Simulation summary

## ordered Al0.75Ga0.25Sb (P3m1)
MACE-MPA-0 (machine-learned potential) results
remark: doubtful: the cell and its end members may not have kept one structure
formation energy referenced to the P63mc phases of AlSb and GaSb: -2.392 meV atom⁻¹

## SnCuNi2 (Ama2)
PBE results
DOS within ~0.2 eV of EF: 0.591 states/eV per atom

## HgCd2Te3(100) surface (I-4m2), 9.4-Å-thick slab
WC results
computed bandgap: 0.99 eV

## Ti5CN4 (C2/m), neutral vacant Ti site (next to 2 C and 4 N), 30 atoms per supercell
r2SCAN results
mean radial shift ⟨Δr⟩ of the defect's first neighbours (negative if inward): 0.078 Å
displacement d_max of the most displaced host atom: 0.107 Å

## ordered GaSe0.75S0.25 (P3m1), Hg on the Ga site (site 2 of 8), 12.5% Hg doping
rev-vdW-DF2 results
remark: doubtful
M_tot per cell: 0.166 μB
largest atomic spin magnetic moment: 0.077 μB

## RuNi2Al3 (Cmmm)
PBEsol results
formation enthalpy: -0.69 eV per atom

## Ga2IrLi (I4/mmm), neutral vacant Ir site, 32-atom supercell at +1.5% (001) epitaxial strain
PBEsol results
DOS within ~0.4 eV of EF: 0.394 states/eV per atom

## ordered W0.75Mo0.25 (R-3m), Cr on the Mo site, +1% biaxial strain in the (0001) plane (cubic {111}), 12.5% Cr substitution
optB86b-vdW results
remark: doubtful
DOS within ~0.4 eV of EF: 0.555 states/eV per atom

## CdZn6O7 (C2/m)
MACE-MPA-0 (machine-learned potential) results
G_VRH: 55.45 GPa
VRH-averaged elastic modulus E: 149.1 GPa

## ilmenite (FeTiO3), (10-11) facet, 8.3-Å-thick slab
HSEsol results
largest atomic spin magnetic moment: 3.410 μB

## Th2AsPTe2 (P-4m2)
LDA results
remark: doubtful: it includes the strain energy of another functional's geometry
formation energy referenced to the P4/nmm phases of ThAsTe and ThPTe: 4.968 meV atom⁻¹

## ordered YTa0.5Nb0.5O4 (P2)
PBE results
unit-cell edge length a: 5.143 Å
b: 5.508 Å
cell length c: 5.336 Å